* acetylacetone (enol) adsorbed on AlN(10-10), with one NH2 on each top Al and one H on each top N, associative (non-dissociative) adsorption at 1.08 nm⁻²: r2SCAN+rVV10 (remark: at best metastable, as a reacted form is lower in r2SCAN+rVV10) closest nonbonded contact between adsorbate O and surface H 2.48 angstrom